Simulation summary

* α-cristobalite SiO2(101) with 4.9 × 10¹⁴ F atoms per cm², ligand transfer F* + Htfac → tfac* + HF (tfac = trifluoroacetylacetonate), which hands tfac to a top Si atom (originally bonded to 3 O and 1 F), in-plane supercell area: 1.63 nm2: r2SCAN+rVV10 (remark: the product has a lower form) d(O–Si) of the new bond in the product 1.63 Å